DFT results

r2SCAN+rVV10 predicts that HfTiPtS6 (Cm) has a mean distance from the Ti site to its 6 nearest neighbours of 2.438 Å.

r2SCAN predicts that Sc3TiN4 (P2/c) has a mean distance from the Ti site to its 6 nearest neighbours of 2.161 Å.

r2SCAN+D3(BJ) predicts that HfTi2S6 (C2/m) has a mean distance from the Ti site to its 6 nearest neighbours of 2.431 Å.

r2SCAN predicts that HfTaTi2O8 (C2/m) has a mean distance from the Ti site to its 6 nearest neighbours of 2.010 Å.